[RuBr(H₂O)₅]⁺(aq) (octahedral, singlet) was studied in ωB97M-V/SMD//B3LYP-D4 with no outer waters, where its IAO charge on Ru equals 0.84 e, its IAO partial charge on coordinated Br equals -0.65 e, its average IAO charge per water ligand equals 0.16 e and its IAO partial charge of the most positively charged hydrogen atom equals 0.435 e.